[hybrid DFT (HSE06)] SiGe [Imm2]: computed lowest direct band-gap energy E_dir = 0.994 eV
[DFT (PBEsol)] Li2BC2 [I4/mmm]: theoretical density = 1.706 g/cm³, average nearest-neighbour interatomic distance = 1.723 Å, cell parameter a = 2.840 Å, lattice parameter c = 11.75 Å, average distance from the Li site to its 5 nearest neighbors = 2.160 Å
[DFT (LDA)] CeOSe [F-43m]: harmonic mean of the directional hole effective masses = 1.153 m_e
[PET-OMAD-S (machine-learned potential)] AlBN2 [P3m1]: ΔHf = -1.06 eV/atom
[MACE-MPA-0 (machine-learned potential)] BaSnO2S [P4/mmm]: bulk modulus = 72 GPa
[r2SCAN+rVV10] PbAl2HfO6 [P4/mmm]: computed bandgap energy = 2.54 eV
[DFT (LDA)] CaSi2 [Fm-3m]: ΔHf = 0.38 eV/atom; vs experiment: CaSi2 (C12, R-3m): formation enthalpy = -151 kJ/mol (298 K)
[DFT (PBEsol)] cubic Li3Bi [Fm-3m], -1.5% uniaxial strain along [111] (remark: without LO-TO splitting): top zone-centre optical mode = 341 1/cm